Computed values

CoTe2 [P-3m1]
functional: r2SCAN meta-GGA
remark: doubtful
mean Fermi velocity: 5.925 10⁵ m/s

Hg2Zn [P-3m1]
functional: optB86b-vdW
remark: doubtful
mean Fermi velocity: 11.94 10⁵ m/s

NbRhAl2 [#123]
functional: r2SCAN meta-GGA
remark: doubtful
mean Fermi velocity: 5.132 10⁵ m/s

ZrPtCu2 [#123]
functional: HSE06 hybrid DFT
remark: doubtful
mean Fermi velocity: 3.488 10⁵ m/s

ordered Cd0.5Zn0.5Rh [#225]
functional: mBEEF
remark: doubtful
mean Fermi velocity: 5.982 10⁵ m/s

Ti2C [P-3m1]
functional: optB88-vdW
remark: doubtful
mean Fermi velocity: 2.420 10⁵ m/s

ordered TaSi0.5Ge0.5 [#38]
functional: LAK
remark: doubtful
mean Fermi velocity: 5.338 10⁵ m/s

Sc2LaCu [#99]
functional: DFT (PBEsol)
mean Fermi velocity: 2.137 10⁵ m/s
spin polarisation near the Fermi level: -5.22 %
shear modulus (Hill average): 22.28 GPa
Young's modulus (Hill average): 58.93 GPa
elastic constant C11: 87.87 GPa
elastic constant C12: 32.52 GPa

PdInAgCu [P4mm], on the lattice of PdAuAgCu
functional: DFT (PBEsol)
remark: doubtful
mean Fermi velocity: 7.242 10⁵ m/s

Au3Ge [Pm-3m]
functional: r2SCAN meta-GGA
remark: doubtful
mean Fermi velocity: 9.370 10⁵ m/s

WMoPt2 [Pmmm], on the lattice of WMoRh2
functional: r2SCAN meta-GGA
remark: doubtful
mean Fermi velocity: 3.590 10⁵ m/s

Mg2In [#139]
functional: optB88-vdW
mean Fermi velocity: 11.55 10⁵ m/s

TiTaMoRh [#216]
functional: r2SCAN meta-GGA
mean Fermi velocity: 3.992 10⁵ m/s
Drude plasma energy (mean over directions): 3.860 eV
resistivity times mean free path, ρλ (mean over directions): 18.81 10⁻¹⁶ Ω m²

TiPtAuLi [#119], same cell size and shape as TiPtAuCu
functional: WC
mean Fermi velocity: 2.110 10⁵ m/s

SrCuAg [#187]
functional: mBEEF
remark: doubtful
mean Fermi velocity: 7.043 10⁵ m/s

TiGe [Cmcm]
functional: DFT (PBEsol)
remark: doubtful
mean Fermi velocity: 2.679 10⁵ m/s

AgCdSn [I4mm]
functional: r2SCAN+SOC
remark: doubtful
mean Fermi velocity: 10.87 10⁵ m/s

NiAs-type ScTe, uniaxial [1-100] strain of +2%, laterally clamped
functional: LAK
remark: doubtful
mean Fermi velocity: 2.947 10⁵ m/s

Sr2CuSi [R3m], on the lattice of Sr2CuGa
functional: r2SCAN meta-GGA
remark: doubtful
mean Fermi velocity: 3.232 10⁵ m/s

BaLa [P-3m1]
functional: HSE06 hybrid DFT
remark: doubtful
mean Fermi velocity: 2.222 10⁵ m/s

MoNi2Ga [#123]
functional: r2SCAN meta-GGA
remark: doubtful
mean Fermi velocity: 3.497 10⁵ m/s

Si2Al [#123], same cell size and shape as Ga2Al
functional: rev-vdW-DF2
remark: doubtful
mean Fermi velocity: 10.66 10⁵ m/s

Y2InSi [#38]
functional: MS1
remark: doubtful
mean Fermi velocity: 3.678 10⁵ m/s

La2CoSn [#160]
functional: DFT (PBEsol)
mean Fermi velocity: 2.482 10⁵ m/s
shear modulus (Hill average): 27.48 GPa
Young's modulus (Hill average): 70.55 GPa
elastic constant C11: 100.5 GPa
elastic constant C12: 57.17 GPa
elastic constant C13: 37.46 GPa